optB88-vdW//rev-vdW-DF2 run on reaction HI* → H* + I* on Ru(0001) precovered with 1.3 cod per nm², 1.59 nm² cell, cod: 1,5-cyclooctadiene (remark: the same calculation in rev-vdW-DF2 missed its lab check on clean surfaces' barriers; the saddle is mainly another motion than the bond's breaking) finished: transition-state energy relative to the adsorbed reactant = 0.22 eV, Ea,rev (from separately adsorbed products) = 2.56 eV